Calculated properties

Crystal & Functional & Remark & Result \\
\hline
film of LaBO3(101) (Pnma) on SrCO3(101) (Pnma) & r2SCAN+rVV10 with HSE06 band edges & - & valence offset (film less substrate) 0.15 eV; conduction offset (film less substrate) 0.49 eV \\
film of LaCuO2(01-12) (R-3m) on BaCu2S2(001) (Pnma) & r2SCAN+rVV10 with HSE06 band edges & - & valence offset (film less substrate) -1.17 eV; conduction offset (film less substrate) 0.61 eV \\
K2S3(010) (Cmc2_1)/MgS(100) (Fm-3m) junction & r2SCAN+rVV10 & - & work of separation 0.52 J/m²; shortest distance across 2.75 Å; interface dipole -2.06 eV \\
amorphous ZrO2–largely disordered Pt3Sr interface, interfacial oxygen 7 nm⁻² & DFT-r2SCAN & a learned potential made the glass; this method failed its lab check & effective work function 5.235 eV \\
BaTiO3(110) (P4mm) (distorted by relaxation)/single-layer MoS2 junction & r2SCAN+rVV10 & this method missed its lab check & electronic permittivity of the film along the normal 5.59 \\
PtZn on Ge(110) & r2SCAN with HSE06 band edges & this method failed its lab check & electron barrier 0.54 eV; hole barrier 0.11 eV \\
CuGa2/diamond(110) & r2SCAN with HSE06 band edges & this method failed its lab check & electron barrier 4.22 eV; hole barrier 1.07 eV \\
In0.25Al0.125Ga0.625N/Al0.6875Ga0.3125N on GaN(0001) & HSE06+SOC & - & electron barrier from the first layer into the second 1.381 eV; computed first layer's gap 2.449 eV; computed second layer's gap 4.447 eV \\